## cubic scandia [Ia-3, #206], point defect Mg(Sc), on the Sc site with 6 O neighbours at a mean 2.12 Å, net spin 1 μB at charge 0 and 0 μB at charge -1, in a metastable form at charge -1
HSE06 + one-dimensional multiphonon theory results
remark: the same atoms are lower as another defect; from an extrapolated curve; near or past the s-wave limit, so it only shows fast capture; such values missed their lab check badly, and real capture can be far faster
direct multiphonon capture cross-section at 300 K (hole capture at charge -1): 1.7e-13 cm²
direct multiphonon capture cross-section at 150 K (hole capture at charge -1): 3.6e-13 cm²
direct multiphonon capture cross-section at 450 K (hole capture at charge -1): 1.1e-13 cm²
direct multiphonon capture coefficient at 300 K (hole capture at charge -1): 7.6e-07 cm³/s
activation energy of the capture cross-section near 300 K (hole capture at charge -1): -0.03 eV

## MeCp–O bond breaking, cyclo[C(CH3)(O)CHCHCHCH]* → (MeCp)* + O*, on Pt (111)
rev-vdW-DF2 results
remark: this method missed its lab check
activation barrier from the adsorbed reactant: 0.95 eV